Calculated properties

At the r2SCAN meta-GGA level, the point defect Y_Si in zinc-blende SiGe (an ordered alloy, charge +1) (remark: such values missed their lab check; one k-point can split like atoms by about 0.3 eV) shows an initial-state Ge 2p binding-energy shift from the perfect crystal (mean over 2 atoms 2.7 Å from the defect's centre) of 0.23 eV, an initial-state Ge 2p binding-energy shift from the perfect crystal (mean over 2 atoms 2.9 Å from the defect's centre) of -0.40 eV, an initial-state Si 2p binding-energy shift from the perfect crystal (mean over 4 atoms 3.4 Å from the defect's centre) of 0.48 eV, an initial-state Ge 2p binding-energy shift from the perfect crystal (mean over 2 atoms 3.8 Å from the defect's centre) of 0.54 eV, an initial-state Si 2p binding-energy shift from the perfect crystal (mean over 2 atoms 4.0 Å from the defect's centre) of 0.07 eV and an initial-state Si 2p binding-energy shift from the perfect crystal (mean over 2 atoms 4.2 Å from the defect's centre) of 0.34 eV.